First-principles data

beta-SiC, substitutional nitrogen impurity at the carbon site (NC)
functional: DD-RSH-CAM + a hydrogenic model with r2SCAN's band mass
remark: this method missed its lab check
(1+/0) thermodynamic transition level above the valence band edge: 2.40 eV
(1+/0) thermodynamic transition level below the conduction band edge: 0.04 eV
measured: SiC (3C, F-43m): defect level below the conduction band 0.06 eV (for N, 300 K, donor), defect level below the conduction band 55 meV (for N, donor, C site)